α-quartz SiO$_2$(0001) (9.7 geminal silanols per nm²) with adsorbed SiCl$_2$, coverage 0.70 per nm², intact | ωB97M-V//r2SCAN+rVV10 (remark: the same calculation in r2SCAN+rVV10 missed its lab check) | E$_{ads}$ (negative for stable adsorption): -0.79 eV